Computed values

- α-quartz SiO2, (Ge_Si–P_Si) defect complex, charge 0, spin 1/2, about C1 symmetry, nucleus: O with 1 Si at 1.60 Å and 1 Ge at 1.78 Å, 1.78 Å from the atom with the most spin, the lower in isotropic coupling's size of 2 such: r2SCAN on HSE06 geometries (remark: this charge is never the stable one; in a test radical the isotropic part was over 25% off the all-electron value) isotropic ¹⁷O hyperfine coupling a -67.4 MHz, axial ¹⁷O hyperfine coupling b (A∥ = a + 2b) -7.66 MHz